Calculated properties

Task: estimate the ωB97M-V//PBE0-D3(BJ) result for gaseous VBr.
Answer: ground-spin-state multiplicity 5

Q: What does ωB97M-V//ωB97X-D3(BJ) give for gaseous Hf(NEt2)⁺ (cation of: (diethylamido)hafnium)?
A: The spin degeneracy of the electronic ground state is 1.

Task: estimate the ωB97M-V//PBE0-D3(BJ) result for gaseous [Ag(OMe)]2.
Answer: ground-spin-state multiplicity 1

Q: What does ωB97M-V//ωB97X-D3(BJ) give for gaseous AsOCl (name: chlorooxoarsenic)?
A: The spin degeneracy of the electronic ground state is 1.